| Compound | Case | Functional | Remark | Result |
|---|---|---|---|---|
| nitrided SiO2 on (001) silicon | regular Si-Si bond with added S (charge 0; 0.9 Å into the Si from the interface; nearest its centre are S at 0.8 Å, Si at 1.8 Å and Si at 1.8 Å) in a stack | PBEsol on HSE06 geometries | atoms' shifts narrowly missed their lab check; one small model of the interface | initial-state contribution to the defect-induced Si 2p binding-energy shift ΔEB, averaged over 2 atoms at a distance of 1.8 Å from the defect center 0.22 eV; defect-induced initial-state N 1s core-level shift for one atom 2.8 Å from the defect center -0.11 eV; initial-state contribution to the defect-induced O 1s binding-energy shift ΔEB, averaged over 2 atoms at a distance of 2.9 Å from the defect center 0.08 eV; initial-state contribution to the defect-induced Si 2p binding-energy shift ΔEB, averaged over 2 atoms at a distance of 3.0 Å from the defect center 0.01 eV; defect-induced Si 2p core-level binding energy shift (initial-state approximation, mean of 3 atoms at 3.3 Å from the defect centre, lower-valued of 2 groups there) 0.13 eV; defect-induced ΔEB(Si 2p) (initial state, one atom 3.3 Å from the defect center, higher of 2 distinct values there) 0.19 eV |
| monoclinic gallium(III) oxide | N(O)-V(O) associate, 4-fold Ga-coordinated O site (mean distance 2.01 Å) and 3-fold Ga-coordinated O site (mean distance 1.87 Å), total magnetic moment 1 μB for q = 0 and 0 μB for q = -1, metastable configuration for q = 0 | HISS | one charge is never the lowest (negative U) | configuration coordinate displacement ΔQ for the 0/-1 transition 3.51 amu^½ Å; maximum displacement of any atom between the q = 0 and q = -1 geometries 0.27 Å |
| wurtzite AlN co-doped with Mg (8.33% of cation sites) and Zr (8.33% of cation sites) | biaxially strained (-1%) (0001) film, single Al40Mg4Zr4N48 SQS, coherent polarization reversal through the layered hexagonal phase | DFT (PBEsol) | the same calculation in r2SCAN+rVV10 missed its lab check; real films switch at far lower fields | theoretical intrinsic coercivity from the steepest slope of the polarization-reversal path, forward 30.5 MV/cm; intrinsic Ec from the steepest slope of the path (backward) 29.9 MV/cm |
| reaction SiH3CH3* → SiH2CH3* + H* on Si-terminated PtSi(011) (axes b < a < c) precovered with 6.3 Cl per nm² | simulation cell of 1.58 nm² in the surface plane | harmonic transition-state theory on RPBE//rev-vdW-DF2 | the surface itself rearranges; the reactant is unbound in this method, so this means little | log10(k1/s⁻¹), forward step, T = 200 °C -2.0; log10(k1/s⁻¹), forward step, T = 300 °C 0.2; log10(k1/s⁻¹), forward step, T = 400 °C 1.7 |